CrVO4-type indium orthophosphate (#63)
functional: r²SCAN+rVV10
theoretical E_gap: 3.34 eV
measured: band gap 3.8 eV

KSCN (Cm)
functional: DFT (r2SCAN)
D_calc: 1.63 g cm⁻³
cohesive energy of the solid: 4.55 eV/atom
measured: KSCN (Pbcm): density 1.89 g/cm³ (293 to 298 K)